Calculated properties

## OH-covered wurtzite CoO(0001) (5.7 bridging OH/nm²) as a model for the native oxide on Co, HfCl4 adsorbed, 1.40 nm² cell
transition-state theory on r2SCAN+rVV10 results
remark: not checked against measurements; includes a rearrangement of the surface
Arrhenius activation energy of molecular desorption (250 °C): 2.93 eV
log10 of the prefactor of molecular desorption in s⁻¹ (250 °C): 17.1
log10 of the rate constant of molecular desorption in s⁻¹ (150 °C): -17.9
log10 of the rate constant of molecular desorption in s⁻¹ (250 °C): -11.2
log10 of the rate constant of molecular desorption in s⁻¹ (350 °C): -6.6
log10 of the rate constant of molecular desorption in s⁻¹ (450 °C): -3.4

## gas-phase reaction HfCl3Br → HfCl3 + Br
a collision-limit estimate on PBE0-D3(BJ) results
remark: not checked against measurements
log10 of an upper bound on the high-pressure rate constant in s⁻¹ (200 °C): -30.9
log10 of an upper bound on the high-pressure rate constant in s⁻¹ (300 °C): -22.6
log10 of an upper bound on the high-pressure rate constant in s⁻¹ (400 °C): -16.8

## unsupported 8-cation-layer (111) slab cleaved from ferroelectric o-HfO2 (Pca21), polar axis c, with 1 × (F⁻ added on the positive face and O replaced by F on the negative face) per 45 Å² cell
r2SCAN+rVV10 results
remark: not checked against measurements
effective coordination number in cation layer 7 (counted from the polarization's positive face): 6.8
effective coordination number in cation layer 8 (counted from the polarization's positive face): 5.9

## clean NiAl(110) surface, surface Ni atom (bonded to 6 Al and 4 Ni, and to W of the adsorbate; 0.2 Å below the adsorbate-free surface's top heavy atom) beside reacted WCl6 (split into Cl4W (on Al and Ni) and 2 × Cl (on Al and Ni)), coverage 1.08 per nm²
PBEsol ΔSCF on r2SCAN+rVV10 geometries results
remark: its lab check passed, but had no case like this; other products may be lower
core-level Ni 2p3/2 binding energy (from the Fermi level, calibrated to one measured line): 853.49 eV
core-level Ni 2p3/2 binding-energy shift (relative to the substrate's own line): 0.62 eV

## NH3 adsorbed on hydroxylated monoclinic ZrO2(-111), with 2.3 terminal OH, 2.3 bridging OH and 2.3 H2O per nm², coverage 0.75 per nm², intact
r2SCAN+rVV10 results
remark: not checked against measurements
adsorption energy (negative if bound): -1.16 eV

## alpha-Al2O3, Fe(Al), charge -2, spin 3/2, about C3 symmetry, nucleus: O with 3 Al at 1.78 to 1.89 Å and 1 Fe at 2.29 Å, 2.29 Å from the atom with the most spin, mean of 3 alike
PBEsol on HSE06 geometries results
isotropic ¹⁷O hyperfine coupling a: -13.2 MHz
axial ¹⁷O hyperfine coupling b (A∥ = a + 2b): -2.06 MHz
quadrupole coupling eQVzz/h of ¹⁷O: 2.44 MHz
net spin on the atom (in its Voronoi cell): 0.038 electrons

## CF2 adsorbate on Si(111) with a complete Si–Cl termination layer, coverage 0.87 per nm², intact
RPBE-D3//r2SCAN+rVV10 results
remark: not checked against measurements; at best metastable, as a reacted form is lower in r2SCAN+rVV10
adsorption energy (negative if bound): -0.09 eV

## amorphous SiO2 with a surface OH density of 4.1 nm⁻², etch step (*O)SiF3 + HCl(g) + NH3(g) → *OH + NH3(g) + SiClF3(g) (HCl breaking the last Si-O back bond, with NH3 as the proton's relay; once the site has reacted with 2 HF), at the Si that starts bonded to F at 1.56, F at 1.57, F at 1.57 and O at 1.60 Å, whose 1.60 Å bond breaks, 1.45 nm² cell
r2SCAN+rVV10 results
remark: one patch of a glass that a learned potential made; one site of one small amorphous model; the saddle covers only a later part of the step; the surface is metastable, as it has a lower form; so low a frequency is only rough
lower bound on the transition state's imaginary frequency: 24 cm-1

## CaCu5-type YCu5, (0001) top surface, current along [11-20], single crystal with fully diffuse surfaces
r2SCAN + a Boltzmann size-effect model results
remark: not checked against measurements; its bulk resistivity comes from a calculation that missed its lab check
thin-film resistivity at 295 K (5 nm thick): 21.0 μΩ cm
thin-film resistivity at 295 K (10 nm thick): 17.1 μΩ cm
thin-film resistivity at 295 K (20 nm thick): 14.7 μΩ cm

## second intermediate in the aqueous cleavage of the Si-N bond of Si(OH)3-NHSiH3 (a cluster model of silicon nitride) by F⁻, 1 further explicit water, etchant at 1 mol/L, associative path; at this point: adduct
ωB97M-V/SMD//B3LYP-D4 results
Si-N Wiberg bond order (bond to the leaving group): 0.40
intrinsic atomic orbital charge on the central Si: 1.89 e
intrinsic atomic orbital charge on the leaving N: -0.98 e
Si-F Wiberg bond order (new bond): 0.50

## a-In–Ga–Zn–O with cation ratio In:Ga:Zn = 2:1:2, O atom (bonded to 2 Ga and 2 Zn at 1.87 to 2.06 Å), defect-free, quenched sample 3
r2SCAN with semicore states results
remark: such values missed their lab check; a learned potential made the glass
quadrupole coupling C_Q of ¹⁷O: 2.48 MHz

## interstitial H in amorphous InGaZnO4 (cooled at 270 K/ps), 168-atom sample no. 7
r2SCAN meta-GGA results
remark: a learned potential made the glass; not checked against measurements
mean energy over all O sites, relative to the most stable form found (charge +1): 0.83 eV
standard deviation of the energy over all O sites (charge +1): 0.36 eV